Q: What does r²SCAN+rVV10 give for GeSn2Si (#8) (remark: doubtful: it includes the strain energy of another functional's geometry)?
A: The ΔE_mix vs. Cmme GeSi3 and Cmme GeSn3 is 75.75 meV atom⁻¹.